Simulation summary

HgPbF6 [R-3]
functional: DD-r²SCANH
computed smallest direct gap: 4.931 eV